formula, space group, theory, result
K2PdF3Br, Amm2, OFR2, computed smallest direct gap 1.116 eV
AlNbO4, Cmmm, MACE-MPA-0+D3(BJ) (machine-learned potential), volume 10.5 Å³/atom